DFT results

Cl_O in the Ti3AlC(001)/m-HfO2(001)/Ti3AlC(001) stack (interface 1, 2.2 Å from the electrode's outermost plane, site bonded to 2 Hf and 1 Ti, 7.5×10¹³ /cm²) was studied in LAK (remark: one site in one model; the defect moves or rebonds away from this site; not checked against measurements), where its defect formation energy at the electrode Fermi level, referenced to Cl2 and O2 molecules equals 4.51 eV.
Within HSE06 on r2SCAN+rVV10 geometries, tetragonal (P42/nmc) Hf0.5Zr0.5O2 with Si on 6.25% of the cation sites (clamped to the polar phase's (111) plane at +2% biaxial strain, in its own lowest orientation, one quasi-random Hf15Zr15Si2O64 cell) (remark: not checked against measurements; the tetragonal cell is distorted, and is tetragonal only on average) is found to have a theoretical band gap (counting any defect levels) of 5.79 eV.